Task: estimate the PBEsol result for a (001)-oriented surface of MoPt2-type VNi2 (film 11.3 angstroms in thickness).
Answer: mean nearest-neighbour distance 2.478 Å, height difference between the highest and lowest nuclei in the film 9.924 Å and minimum nearest-neighbour distance 2.476 Å

Task: estimate the PBEsol result for a (100)-oriented surface of InGa2P2Sb [I-4m2, #119] (film 6.2 angstroms in thickness).
Answer: mean nearest-neighbour distance 2.450 Å, height difference between the highest and lowest nuclei in the film 4.836 Å and minimum nearest-neighbour distance 2.345 Å